Crystal & Space group & Theory & D$_{calc}$ [g cm⁻³] & ⟨d$_{NN}$⟩ [Å] & a-axis length [Å] & Cell parameter along the c axis [Å] & Mean separation ⟨d⟩ between palladium and its 9 closest neighbors [Å] \\
\hline
zirconium palladium silicide (Zr$_3$Pd$_4$Si$_2$) & P$\bar{6}$2m & PBEsol & 8.414 & 2.561 & 6.756 & 3.772 & 2.762 \\